Computed values

Within PBE+U, F4NiRb (Pmmn) is found to have a total magnetic moment per atom of 0.0 μB per atom. Sn2FeNbO6 (Pmm2) was studied in WC, where its total magnetic moment per atom equals 0.5 μB per atom. AsCr2 (P4/nmm) (ε_biax = +1% in the (001) plane) was studied in r2SCAN (remark: doubtful), where its total magnetic moment per atom equals 0.0 μB per atom. Within HSEsol, CeORbSe (Pmm2) is found to have a total magnetic moment per atom of 0.2 μB per atom.